First-principles data

ZrTaAlC [P-6m2, no. 187] was studied in SCAN+rVV10, where its density of states within about 0.2 eV of the Fermi level equals 0.365 states/eV per atom.
Within r²SCAN+D3(BJ), HfZrSe2Te2 [Cm, no. 8] (-1.5% biaxial strain in the (100) plane) is found to have a density of states within about 0.2 eV of the Fermi level of 0.157 states/eV per atom, an energy relative to the unstrained cell of 4.283 meV/atom and a mean in-plane stress, positive in tension of -1.594 GPa.
Ca2Pd [I4/mcm, no. 140] was studied in DFT-PBEsol, where its density of states within about 0.2 eV of the Fermi level equals 0.565 states/eV per atom, its shear modulus (Hill average) equals 19.48 GPa, its Young's modulus (Hill average) equals 50.64 GPa, its elastic constant C11 equals 75.43 GPa, its elastic constant C12 equals 30.52 GPa and its elastic constant C13 equals 26.45 GPa.
BaPt3Si2 [P6/mmm, no. 191] (on the lattice of BaPt3Ge2) was studied in DFT (LDA) (remark: doubtful), where its density of states within about 0.2 eV of the Fermi level equals 0.599 states/eV per atom.